Simulation summary

orthorhombic CoNiRuV in Pmmm, constrained to the VRuCoPt lattice; r2SCAN meta-GGA (remark: doubtful); average nearest-neighbor distance 2.580 Å; mean distance between the nickel site and the 12 closest atoms 2.630 Å
cubic CMn4 in Pm-3m; DFT (PBEsol) (remark: doubtful); formation energy -0.05 eV per atom
tetragonal F4Na2Zn in I4/mmm; HSE06 hybrid DFT; crystallographic density Dx 3.292 g/cm^3; average nearest-neighbor distance 2.052 Å; cell length a 4.010 Å; unit cell dimension c 11.75 Å; mean distance between the sodium site and the 9 closest atoms 2.677 Å
Nb5Ir4Pd in P4/mmm; revTPSS; calculated band gap 0.00 eV
Al7Bi3As2Sb2 in R3m; WC; calculated band gap 0.00 eV
SrPdCu4 in P-6m2; rSCAN (remark: doubtful: it includes the strain energy of another functional's geometry); formation energy -0.19 eV per atom
tetragonal Cr4Ta5 in I4/mmm; r2SCAN meta-GGA; N(E) within ~0.2 eV of EF 0.851 states/eV per atom
monoclinic Co3Pt8 in C2/m; DFT (PBEsol); formation energy -0.05 eV per atom
trigonal Co6NiSi2Ti2 in P3m1; DFT (PBEsol); N(E) within ~0.4 eV of EF 1.017 states/eV per atom
monoclinic LaNa2Se4Y in P2/m; PET-MAD-S 1.6 (machine-learned potential); V/N 26.9 A^3/atom
HfNb2Pd15Si3 in Cmmm, -0.8% uniaxial strain along [010]; r2SCAN meta-GGA; V/N 15.3 A^3/atom
hexagonal HfPtSi in P-62m; r2SCAN meta-GGA; incompressibility 202 GPa
Pd6AlSn in Amm2; HSE06 hybrid DFT (remark: doubtful: it includes the strain energy of another functional's geometry); formation energy -0.71 eV per atom
monoclinic CoInNi4 in Pm; MACE-MPA-0 (machine-learned potential); formation energy 0.11 eV per atom
tetragonal AlHf2NbO8 in I-4m2, -2.4% biaxial strain parallel to (001); HSE06 hybrid DFT; lattice strain perpendicular to the (001) planes 1.824 %
ScPd6Sb in P4/mmm; LAK; N(E) within ~0.2 eV of EF 0.354 states/eV per atom